Calculated properties

PBEsol run on intermetallic SrLi2 [No. 191] finished: volume = 32.6 Å^3/atom
GFN1-xTB (tight binding) run on Al2 In4 N1 P5 [No. 6] finished: G_Hill = 26.91 GPa, Hill-averaged Young's modulus = 71.40 GPa, Poisson's ratio (Voigt–Reuss–Hill average) = 0.326, estimated Vickers hardness (empirical correlation) = 4.064 GPa, longitudinal sound speed in the polycrystalline material = 5.049 km s⁻¹, shear sound speed (polycrystalline) = 2.563 km s⁻¹
PET-OMat-S (machine-learned potential) run on hafnium tantalum vanadium carbide (Hf2TaVC4) [No. 65] finished: lowest zone-center optical phonon frequency (negative if imaginary) = 97.81 cm^-1
HSE03+SOC run on hafnium zirconium titanium nitride (Hf2ZrTi3N6) [No. 12], -0.8% uniaxial strain along [100] finished: calculated band gap E_g = 0.00 eV
r2SCAN run on ordered Sc2Hf0.5Ti0.5In3 [No. 139], +1.5% biaxial strain in the (001) plane finished: a-axis lattice constant = 4.497 angstrom, unit-cell edge length c = 26.01 angstrom, crystal density = 6.914 g/cm3, average nearest-neighbor distance = 3.109 angstrom, minimum first-shell distance around Hf = 3.077 angstrom, maximum first-shell bond length around hafnium = 3.180 angstrom
HSE06 run on intermetallic SrAg3Ga [No. 107] finished: D(E) averaged from about 0.2 eV below to about 0.2 eV above E_F = 0.383 states/eV per atom
r2SCAN run on Lu2S2Te [Immm] finished: a-axis lattice constant = 4.079 angstrom, length of lattice vector b = 5.255 angstrom, unit-cell edge length c = 13.14 angstrom, crystal density = 6.388 g/cm3, average nearest-neighbor distance = 2.731 angstrom, mean separation ⟨d⟩ between tellurium and its 4 closest neighbors = 3.003 angstrom
PBEsol run on Na4BaSr3As4 [P-43m] finished: bulk elastic modulus = 30 GPa
HSE06 run on B1 Ga1 P2 [No. 115], +1% uniaxial strain along [001], other dimensions held finished: calculated lowest direct band-gap energy E_dir = 1.559 eV
r2SCAN run on Mg4HgO5 [C2/m] finished: crystal density = 6.032 g/cm3, average nearest-neighbor distance = 2.087 angstrom, a-axis lattice constant = 10.23 angstrom, length of lattice vector b = 3.056 angstrom, unit-cell edge length c = 7.665 angstrom, β (conventional cell) = 119.8 degrees
r2SCAN-L run on Co2HfGa [P4/mmm], +3% biaxial strain in the (001) plane, other dimensions held finished: calculated band gap E_g = 0.00 eV
r2SCAN run on barium magnesium oxide (BaMg2O3) [No. 71] finished: volume = 13.2 Å^3/atom
LDA run on silver gallium aluminum telluride (AgGa4AlTe8) [No. 111] finished: bulk elastic modulus = 38 GPa
HSE06 run on CrCu3TeSe3 [R3m] finished: volume = 24.0 Å^3/atom
PBEsol run on Ba2 I2 Mg1 Se2 [No. 139], on the lattice of Ba2MgS2I2 finished: total (electronic + ionic) dielectric constant = 14.1
vdW-DF-cx run on Pd3AgCu2 [P-3m1] (remark: doubtful: it includes the strain energy of another functional's geometry) finished: ΔE_f = -0.05 eV atom⁻¹
BEEF-vdW run on ordered Ba0.5Sr0.5LaAu2Sn2 [No. 12] finished: volume = 29.3 Å^3/atom
MN12-SX run on Li1 N1 Sr2 Te1 [No. 123] finished: calculated band gap E_g = 1.05 eV
SOGGA run on CuBi2CrO6 [C2/m] finished: net magnetic moment μ = 0.10 μ_B/atom
MACE-MPA-0 (machine-learned potential) run on calcium selenate [No. 82] (remark: doubtful: it relaxed to a cell whose proportions differ from the given one's by over 8%) finished: ΔE_f = -1.69 eV atom⁻¹; vs experimental value: CaSeO4 (phase not stated): formation enthalpy = -1120 kJ/mol
PBEsol+D3(BJ) run on Cd2ZnSeTeS [Cc] finished: average electron effective mass = 0.10 m_e
PBEsol run on titanium ruthenium phosphide (Ti2Ru3P2) [No. 160] finished: volume = 13.9 Å^3/atom
rVV10 run on Bi2 Ge1 Se4 [No. 166] finished: bulk elastic modulus = 40 GPa
PET-MAD-S 1.6 (machine-learned potential) run on intermetallic Ba4ZnBi5 [No. 12] finished: G_Hill = 15.35 GPa, Hill-averaged Young's modulus = 39.57 GPa, Poisson's ratio (Voigt–Reuss–Hill average) = 0.289, longitudinal sound speed in the polycrystalline material = 2.668 km s⁻¹, shear sound speed (polycrystalline) = 1.454 km s⁻¹, θ_D^el = 143.7 K
vdW-DF2 run on ordered Zr0.5Ti0.5Se2 [No. 10], +1.5% biaxial strain in the (100) plane finished: E(ε) − E(0) = 4.451 meV atom⁻¹, ⟨σ_∥⟩ (tension positive) = 1.668 GPa
HSE06 run on rhombohedral perovskite lanthanum gallate, +3.6% biaxial strain in the (0001) plane, other dimensions held finished: calculated band gap E_g = 4.55 eV; vs experimental value: unstrained LaGaO3 (orthorhombic perovskite, Pnma): band gap = 4.4 eV
PET-OMat-S (machine-learned potential) run on ordered BaSb0.5As1.5Bi [No. 1] finished: bulk elastic modulus = 25 GPa
HSE06+D3(BJ) run on Ga6Se5S [P3m1], at 1.5 GPa finished: calculated band gap E_g = 1.59 eV
HSE06 run on intermetallic ZrOsIrAl [No. 216] finished: calculated band gap E_g = 1.06 eV
rVV10 run on ordered TiW0.5Mo0.5SSe3 [No. 25] finished: D(E) averaged from about 0.4 eV below to about 0.4 eV above E_F = 0.582 states/eV per atom, G_Hill = 22.13 GPa, Hill-averaged Young's modulus = 57.40 GPa, highest zone-center phonon frequency of the computed cell = 362.0 cm^-1, alloy formation enthalpy from the Pmm2 parent compounds W3MoS2Se6 and Ti3MoS2Se6 = 33.58 meV atom⁻¹, Poisson's ratio (Voigt–Reuss–Hill average) = 0.297
OFR2 run on S2 Se2 Sn1 V1 [No. 164], -1% biaxial strain in the (0001) plane finished: net magnetic moment μ = 0.17 μ_B/atom
PBEsol on HSE06 bands + SOC run on Be1 S1 Te1 Zn1 [No. 160], +0.8% uniaxial strain along [0001] finished: directionally averaged electron mobility at 300 K = 118.4 cm2/V·s, electron mobility along the stress direction at 300 K = 155.6 cm2/V·s, average μ_e perpendicular to the stress direction at T = 300 K = 99.82 cm2/V·s, 300 K hole mobility μ_p, avg. over crystal directions = 187.4 cm2/V·s, μ_h along the stress axis at 300 K = 61.59 cm2/V·s, μ_p (⊥ stress, avg., 300 K) = 250.2 cm2/V·s